Formula, Symmetry, Functional, Shear modulus (Hill average) [GPa], Young's modulus (Hill average) [GPa], Poisson's ratio (Hill average), Vickers hardness (empirical estimate) [GPa], Longitudinal speed of sound in a polycrystal [km/s]
Ga2Al3Sb5, "C2, no. 5", r2SCAN, 33.18, 82.92, 0.250, 5.010, 4.599